DFT results

We ran HSE06 with spin-orbit coupling where it matters, at 300 K on ordered Mg0.6Zn0.4O (space group I4/mmm) and found that its electron density-of-states effective mass (HSE06) is 0.34 m_e.

We ran HSE06 with spin-orbit coupling where it matters, at 300 K on BeSiN2 (space group Pmc21) and found that its electron density-of-states effective mass (HSE06) is 0.74 m_e.

We ran HSE06 with spin-orbit coupling where it matters, at 300 K on GaPO4 (space group I-4) and found that its electron density-of-states effective mass (HSE06) is 0.55 m_e.

When melilite-type MgBa2Ge2O7 (carriers: electrons) is calculated with HSE06 with spin-orbit coupling where it matters, at 300 K, the electron density-of-states effective mass (HSE06) is 0.42 m_e.